First-principles data

Q: What does PBEsol give for V₃Mn₂ReCo₃Pt₃ [P-1] (+1.5% biaxial strain in the (100) plane, other dimensions held) (remark: doubtful)?
A: The magnetic moment is 0.29 μB per atom.

Q: What does PBEsol give for Ga₃Sc₂In₂N₇ [I4/mmm]?
A: The computed bandgap is 0.60 eV.

Q: What does MACE-MPA-0 (machine-learned potential) give for ZnTa2O6 [P42/mnm]?
A: The E_f is -2.71 eV/atom.

Task: estimate the r²SCAN result for LaScP₂ [R-3m].
Answer: DOS near E_F (about ±0.2 eV) 0.088 states/eV per atom

Q: What does optB86b-vdW give for Hf₄AlC₂Se [P-6m2] (+1.5% biaxial strain in the (0001) plane, other dimensions held)?
A: The DOS near E_F (about ±0.2 eV) is 0.197 states/eV per atom.

Task: estimate the HSE06 result for ScPd₂Cd [Fm-3m].
Answer: computed bandgap 0.00 eV

Q: What does MACE-MPA-0 (machine-learned potential) give for Ni₅AgIn₉ [P31m]?
A: The lowest q = 0 optical phonon frequency ν_opt (minus sign if imaginary) is 36.10 cm^-1.

Q: What does PBEsol give for Al₃S₄ [Cmmm]?
A: The lowest q = 0 optical phonon frequency ν_opt (minus sign if imaginary) is 107.7 cm^-1.

Task: estimate the HSE06+D3 result for Ga₄Al₄Te₃SeS₄ [P3m1] (-1.5% uniaxial strain along [11-20]).
Answer: computed bandgap 1.58 eV

Task: estimate the MACE-MPA-0 (machine-learned potential) result for BaNb₆O₁₆ [Amm2] (remark: without LO-TO splitting).
Answer: highest phonon wavenumber at q = 0 (without LO–TO splitting) 830 cm^-1

Task: estimate the PET-MAD-S 1.6 (machine-learned potential) result for Ag₄CuBr₅ [R3m] (remark: without LO-TO splitting).
Answer: highest phonon wavenumber at q = 0 (without LO–TO splitting) 173 cm^-1

Task: estimate the HSE06 result for chalcopyrite cadmium germanium arsenide.
Answer: atomic volume 25.3 Å^3/atom

Task: estimate the HSE06+D3(BJ) result for C₅H₄N₂O₃S₂ [P-1] (-2.4% biaxial strain in the (001) plane).
Answer: computed smallest direct gap 3.218 eV

Q: What does PBEsol give for Mo₃Ir₂Ni [P-6m2]?
A: The DOS near E_F (about ±0.2 eV) is 0.884 states/eV per atom, the Hill-averaged shear modulus G_H is 119.8 GPa, the VRH Young's modulus is 317.4 GPa, the single-crystal elastic constant C11 is 442.6 GPa, the single-crystal elastic constant C12 is 270.8 GPa and the single-crystal elastic constant C13 is 190.5 GPa.

Task: estimate the MACE-MPA-0 (machine-learned potential) result for CdTiVO₄ [Cm].
Answer: atomic volume 11.6 Å^3/atom

Task: estimate the sX-LDA result for Ca₂LaNbO₆ [C2/m].
Answer: computed bandgap 4.30 eV